Compound, Space group, Theory, Result
Ga2BN2As, Imm2, r²SCAN, G_Hill 107.5 GPa; E_VRH 265.1 GPa; Poisson's ratio (Voigt–Reuss–Hill average) 0.233; longitudinal wave speed c_L in a polycrystal 7.321 km/s; transverse elastic wave velocity in the polycrystal 4.318 km/s; Debye temperature derived from elastic moduli 619.5 K
Sr4CaCdPNBi2, P4mm, LDA, G_Hill 28.36 GPa; E_VRH 70.40 GPa; maximum zone-centre phonon frequency ω_max of the modelled cell 586.8 cm^-1; Poisson's ratio (Voigt–Reuss–Hill average) 0.241; longitudinal wave speed c_L in a polycrystal 3.837 km/s; transverse elastic wave velocity in the polycrystal 2.241 km/s
GeSi7C7Sn, R3m, PET-OMAD-S (machine-learned potential), G_Hill 90.85 GPa; E_VRH 231.2 GPa; elastic stiffness coefficient c11 324.3 GPa; elastic stiffness coefficient c12 85.41 GPa; elastic stiffness coefficient c13 97.47 GPa; elastic stiffness coefficient c33 312.7 GPa
SrCaMgP2, Cmc21, PET-OMat-S (machine-learned potential), G_Hill 29.77 GPa; E_VRH 72.95 GPa; Poisson's ratio (Voigt–Reuss–Hill average) 0.225; longitudinal wave speed c_L in a polycrystal 5.450 km/s; transverse elastic wave velocity in the polycrystal 3.247 km/s; Debye temperature derived from elastic moduli 365.2 K
Ta3Pt4, I4/mmm, PET-OMAD-S (machine-learned potential), G_Hill 72.31 GPa; E_VRH 197.6 GPa; elastic stiffness coefficient c11 298.8 GPa; elastic stiffness coefficient c12 278.3 GPa; elastic stiffness coefficient c13 164.0 GPa; elastic stiffness coefficient c33 403.7 GPa
MnCo3, R-3m, MEAM (force field), G_Hill 71.36 GPa; E_VRH 190.2 GPa; elastic stiffness coefficient c11 293.0 GPa; elastic stiffness coefficient c12 146.7 GPa; elastic stiffness coefficient c13 129.4 GPa; elastic stiffness coefficient c33 305.0 GPa
MgNi2Pd2Ag4, Immm, SevenNet-l3i5 (machine-learned potential), G_Hill 32.85 GPa; E_VRH 90.32 GPa; maximum zone-centre phonon frequency ω_max of the modelled cell 256.2 cm^-1; ΔH_mix relative to MgPd4Ag4 (I4/mmm) and MgNi4Ag4 (I4/mmm) 23.1 meV atom⁻¹; Poisson's ratio (Voigt–Reuss–Hill average) 0.375; longitudinal wave speed c_L in a polycrystal 4.226 km/s
TaNb2Mo9, Immm, PET-OMAD-S (machine-learned potential), G_Hill 82.65 GPa; E_VRH 222.1 GPa; maximum zone-centre phonon frequency ω_max of the modelled cell 253.6 cm^-1; ΔH_mix relative to NbMo3 (Fm-3m) and TaMo3 (Fm-3m) -0.562 meV atom⁻¹; Poisson's ratio (Voigt–Reuss–Hill average) 0.344; longitudinal wave speed c_L in a polycrystal 5.672 km/s
CoAgCu5, R3m, EAM (force field), G_Hill 30.05 GPa; E_VRH 83.31 GPa; elastic stiffness coefficient c11 169.4 GPa; elastic stiffness coefficient c12 96.46 GPa; elastic stiffness coefficient c13 85.48 GPa; elastic stiffness coefficient c33 228.8 GPa
Mg6SeSTe4, Cm, PET-OMat-S+D3(BJ) (machine-learned potential), G_Hill 12.62 GPa; E_VRH 34.40 GPa; maximum zone-centre phonon frequency ω_max of the modelled cell 328.2 cm^-1; ΔH_mix relative to Mg3STe2 (Imm2) and Mg3SeTe2 (Imm2) 0.416 meV atom⁻¹; Poisson's ratio (Voigt–Reuss–Hill average) 0.363; longitudinal wave speed c_L in a polycrystal 4.048 km/s
AgBC4PN3, R3m, r²SCAN, G_Hill 3.51 GPa; E_VRH 10.19 GPa; Poisson's ratio (Voigt–Reuss–Hill average) 0.453; longitudinal wave speed c_L in a polycrystal 4.540 km/s; transverse elastic wave velocity in the polycrystal 1.337 km/s; Debye temperature derived from elastic moduli 166.4 K
NaNbRhIn, F-43m, HSE, G_Hill 55.90 GPa; E_VRH 147.4 GPa; elastic stiffness coefficient c11 191.1 GPa; elastic stiffness coefficient c12 107.2 GPa; elastic stiffness coefficient c44 67.76 GPa; Poisson's ratio (Voigt–Reuss–Hill average) 0.318
Na2CdBr2Cl2, Cmmm, GGA-PBEsol, G_Hill 9.98 GPa; E_VRH 25.25 GPa; maximum zone-centre phonon frequency ω_max of the modelled cell 205.6 cm^-1; ΔH_mix relative to Na2CdBr4 (Cmmm) and Na2CdCl4 (Cmmm) -7.901 meV atom⁻¹; Poisson's ratio (Voigt–Reuss–Hill average) 0.265; longitudinal wave speed c_L in a polycrystal 2.980 km/s
Sn8Ge4PbSi3, Pm, PET-OMat-S (machine-learned potential), G_Hill 24.20 GPa; E_VRH 61.19 GPa; maximum zone-centre phonon frequency ω_max of the modelled cell 364.8 cm^-1; ΔH_mix relative to Sn2GeSi (R-3m) and Sn2GePb (R-3m) -6.844 meV atom⁻¹; Poisson's ratio (Voigt–Reuss–Hill average) 0.264; longitudinal wave speed c_L in a polycrystal 3.800 km/s
Cd4ZnSeTe4, R3m, SevenNet-0 (machine-learned potential), G_Hill 10.26 GPa; E_VRH 28.08 GPa; elastic stiffness coefficient c11 49.66 GPa; elastic stiffness coefficient c12 27.97 GPa; elastic stiffness coefficient c13 27.01 GPa; elastic stiffness coefficient c33 58.25 GPa
Li2MnBr2Cl2, Pmm2, GGA-PBEsol, G_Hill 14.17 GPa; E_VRH 35.49 GPa; highest spin magnetic moment among all atomic sites 4.430 Bohr magnetons; Poisson's ratio (Voigt–Reuss–Hill average) 0.253; longitudinal wave speed c_L in a polycrystal 3.556 km/s; transverse elastic wave velocity in the polycrystal 2.046 km/s
InBP2, R3m, PET-MAD-S 1.6 (machine-learned potential), G_Hill 44.74 GPa; E_VRH 115.0 GPa; elastic stiffness coefficient c11 132.6 GPa; elastic stiffness coefficient c12 43.09 GPa; elastic stiffness coefficient c13 63.41 GPa; elastic stiffness coefficient c33 238.2 GPa
MgHgZn2Se4, I-4, GGA-PBEsol, G_Hill 20.28 GPa; E_VRH 54.35 GPa; elastic stiffness coefficient c11 74.00 GPa; elastic stiffness coefficient c12 49.00 GPa; elastic stiffness coefficient c13 48.12 GPa; elastic stiffness coefficient c33 70.05 GPa
MgTi2Ga2, P4/mbm, PET-MAD-S 1.6 (machine-learned potential), G_Hill 52.87 GPa; E_VRH 133.6 GPa; elastic stiffness coefficient c11 169.6 GPa; elastic stiffness coefficient c12 21.67 GPa; elastic stiffness coefficient c13 89.05 GPa; elastic stiffness coefficient c33 110.3 GPa
ordered NiSi0.125Ge0.875, R3, PET-OMat-S (machine-learned potential), G_Hill 25.08 GPa; E_VRH 70.74 GPa; maximum zone-centre phonon frequency ω_max of the modelled cell 347.2 cm^-1; ΔH_mix relative to NiSi (P213) and NiGe (P213) 5.867 meV atom⁻¹; Poisson's ratio (Voigt–Reuss–Hill average) 0.410; longitudinal wave speed c_L in a polycrystal 4.521 km/s
PtPd2Ni4, R3m, EAM (force field), G_Hill 53.84 GPa; E_VRH 145.4 GPa; elastic stiffness coefficient c11 251.2 GPa; elastic stiffness coefficient c12 128.4 GPa; elastic stiffness coefficient c13 109.3 GPa; elastic stiffness coefficient c33 265.5 GPa
Li2Mg3CdSc2Te8, C2, PET-OMat-S (machine-learned potential), G_Hill 5.34 GPa; E_VRH 14.98 GPa; maximum zone-centre phonon frequency ω_max of the modelled cell 276.9 cm^-1; ΔH_mix relative to LiCd2ScTe4 (I-42m) and LiMg2ScTe4 (I-42m) 0.180 meV atom⁻¹; Poisson's ratio (Voigt–Reuss–Hill average) 0.402; longitudinal wave speed c_L in a polycrystal 2.879 km/s
Ag2CdSnS4, Pmn21, PET-OMAD-S (machine-learned potential), G_Hill 15.47 GPa; E_VRH 42.63 GPa; maximum zone-centre phonon frequency ω_max of the modelled cell 338.4 cm^-1; Poisson's ratio (Voigt–Reuss–Hill average) 0.378; longitudinal wave speed c_L in a polycrystal 3.962 km/s; transverse elastic wave velocity in the polycrystal 1.755 km/s
CoNiPt2, P-1, SevenNet-l3i5 (machine-learned potential), G_Hill 70.45 GPa; E_VRH 192.0 GPa; maximum zone-centre phonon frequency ω_max of the modelled cell 263.8 cm^-1; Poisson's ratio (Voigt–Reuss–Hill average) 0.363; longitudinal wave speed c_L in a polycrystal 4.561 km/s; transverse elastic wave velocity in the polycrystal 2.118 km/s